First-principles data

[transition-state theory on rev-vdW-DF2//r2SCAN+rVV10] clean ruthenium (0001) surface, isopropoxodimethylaluminium adsorbed on a full inhibitor layer of acetylacetone (enol) (bound by Hacac → C5H7O2* + ½ H2; 2.5 per nm²), supercell area 1.57 nm², p_gas = 10 Pa (remark: not checked against measurements; with estimated vibrations): log10(equilibrium coverage) of the molecularly adsorbed species at 250 °C, as a fraction of sites and with reactions neglected = -3.2
[r2SCAN+rVV10//rev-vdW-DF2] CH₃CH(CH₃)NCH₂ on Ni/Si-terminated NiSi(111) (remark: the same calculation in rev-vdW-DF2 missed its lab check on binding energies): harmonic ΔG_ads at 200 °C, 10 Pa = -1.36 eV, harmonic ΔG_ads at 300 °C, 10 Pa = -1.07 eV, harmonic ΔG_ads at 400 °C, 10 Pa = -0.78 eV